r2SCAN+rVV10 gives the (110) surface of Cs4SrCdTe4 in I222 a surface energy of 0.24 J/m2.

r²SCAN predicts that rhombohedral Cs₂Ag₄CdFe₆F₂₆ in #166 has a bulk modulus of 46 GPa.

r²SCAN predicts that monoclinic Cu₂RuO₅ in #10 has a volume of 10.2 Å³/atom.

r²SCAN predicts that tetragonal Nb₂V₉SiB₆ (101) in #124 has a surface energy of 3.48 J/m2.

r²SCAN predicts that monoclinic Rh₂ZrO₅ in #15 has a density of 6.79 g/cm³ and a cohesive energy of 5.68 eV/atom.

r²SCAN predicts that the (201) surface of SnNbO3F in Cc has a surface energy of 0.54 J/m2.

r²SCAN gives monoclinic MgIn₂SiN₄ in #4 a formation energy of -0.66 eV/atom.

r2SCAN+U+rVV10 gives FeTaO4 in P-1 a largest atomic moment of 3.92 μB, a magnetisation of 0.00 T and a lead of parallel spins over the best other order of -69.4 meV per magnetic atom. Experimentally, FeTaO4 (P42/mnm) has an ordered moment of 2.96 μB (for Fe, 77 K).

PET-MAD, harmonic, on a structure that the potential relaxed and DFT didn't gives orthorhombic CdBe₂O₃ in #29 a lowest optical phonon at Γ (negative if imaginary) by a learned potential of 37 cm⁻¹, a highest phonon at Γ without the LO shift by a learned potential of 1006 cm⁻¹, a lowest phonon among the waves that double the cell (negative if imaginary) by a learned potential of 19 cm⁻¹, a most imaginary phonon (negative, or 0 if there is none) by a learned potential of 0 cm⁻¹, a top of the phonon spectrum by a learned potential of 1020 cm⁻¹ and a mean phonon frequency by a learned potential of 484 cm⁻¹.

r²SCAN predicts that tetragonal BaTi₄Cu₂ in #123 (remark: the magnetic order is undecided) has a magnetic moment of 0.02 μB/atom.

r2SCAN+U gives monoclinic Ca₂MgFeSi₄O₁₂ in #5 a formation energy of -3.10 eV/atom.

r²SCAN predicts that trigonal CoGaGe₂ in #164 has a formation energy of -0.09 eV/atom.

r2SCAN+DMFT at 600 K with a fixed double counting, paramagnetic predicts that rhombohedral NaTi(CN₂)₂ in #166 (double counting: fixed, bands: r2scan, kelvin: 600) has a paramagnet's gap by DMFT of 0.0 eV, a paramagnet's largest lasting local moment along one axis by DMFT of 0.72 μB and a largest instantaneous local moment along one axis by DMFT of 1.45 μB.

r²SCAN gives SrCo2NbN3 in Cmcm a density of 5.47 g/cm³, an energy above competing phases of 118 meV/atom, a cohesive energy of 5.22 eV/atom and a states at Fermi level of 0.21 per eV per atom.

r2SCAN+rVV10 gives monoclinic Zn₂HfGeO₆ in #14 a volume of 12.0 Å³/atom.

r²SCAN predicts that monoclinic CaAl₅P₃ in #11 has an energy above competing phases of 62 meV/atom.

HSE06 predicts that Cs2Rb2HgS2 in R-3m has a theoretical band gap of 2.99 eV.

r2SCAN+U gives pyroxmangite (manganese metasilicate) a gain of the lowest order found, collinear or not, over the try's own of 0.0 meV per magnetic atom, a gain of a non-collinear order with the crystal held of 0.0 meV per magnetic atom, a gain of a non-collinear order over the lowest collinear one of 0.0 meV per magnetic atom, a gain of a non-coplanar order over the lowest flat or collinear one of 0.0 meV per magnetic atom, a lead of the lowest order, collinear or not, over parallel spins of 7 meV per magnetic atom and a magnetisation with spins free to turn of 0.00 T.

r²SCAN gives rhombohedral Li₇O₂ in #166 a formation energy of -1.23 eV/atom.

r²SCAN predicts that orthorhombic CaLaPtAuAs₂ in #51 has a magnetic moment of 0.00 μB/atom.

r²SCAN predicts that monoclinic YZn₂MoO₆ in #7 has a theoretical band gap of 0.00 eV.

QSGW with the vertex predicts that BaHf(BO3)2 in R-3c has a band gap by QSGW with the vertex of 8.60 eV and a least direct gap by QSGW with the vertex of 8.60 eV.

r²SCAN gives hexagonal Sr₂ZnSeO₆ in #194 a theoretical band gap of 1.18 eV.

r2SCAN+rVV10 gives rhombohedral Mg₂HgCdTe₄ (11-23) in #160 a surface energy of 0.46 J/m2.

r²SCAN predicts that Bi2O3 in Pnma has a density of 10.10 g/cm³, an energy above competing phases of 110 meV/atom and a cohesive energy of 3.79 eV/atom. In experiments on Bi2O3 (P21/c), the cohesive energy is 3.61 eV per atom (heats of formation). In experiments on Bi2O3 (bismite, P21/c), the density is 9 g/cm³.

r2SCAN+rVV10 predicts that trigonal Cu₂Ni₃S₄ in #150 (spin-paired calculation) has a volume of 13.5 Å³/atom.

r²SCAN gives cubic TiFeZn₂ in #216 a shear modulus of 48 GPa and a Young's modulus of 127 GPa.

r²SCAN gives tetragonal KMn₄GaSe₂ in #123 a bulk modulus of 35 GPa.

r²SCAN gives orthorhombic CaNb₂O₄ in #57 a bulk modulus of 160 GPa.

r2SCAN+rVV10 predicts that triclinic Bi₂Sb₂TeSe₅ in #2 has a density of 6.46 g/cm³ and a cohesive energy of 2.98 eV/atom.

PBEsol+DMFT at 600 K with a fixed double counting, paramagnetic gives tetragonal Ni₉Ge in #83 (double counting: fixed, bands: pbesol, kelvin: 600) a paramagnet's gap by DMFT of 0.0 eV, a mass enhancement by DMFT of 1.85, an electronic heat capacity coefficient γ by DMFT, per formula unit of 86.0 mJ/(mol K²), a paramagnet's largest lasting local moment along one axis by DMFT of 0.28 μB and a largest instantaneous local moment along one axis by DMFT of 1.04 μB.

r2SCAN+rVV10 predicts that monoclinic Sn₂RuSe₆ in #12 has a density of 6.16 g/cm³, an energy above competing phases of 59 meV/atom, a cohesive energy of 3.74 eV/atom and a states at Fermi level of 0.06 per eV per atom.